Simulation summary

Ti<sub>6</sub>TaCo<sub>5</sub> (Immm) was studied in PET-OMat-S (machine-learned potential), where its bulk modulus equals 156 GPa.

La<sub>5</sub>Ir<sub>2</sub>Zn<sub>5</sub> (C2/m) was studied in GGA-PBEsol, where its bulk modulus equals 59 GPa.